Compound & Symmetry & Case & Method & Largest spin moment on one atom [μB] \\
\hline
Cu2Fe2O3 & I41/amd & - & r²SCAN & 3.600 \\
manganese bismuth selenide MnBi$_2$Se$_4$ & - & 2D sheet & HSE & 4.475 \\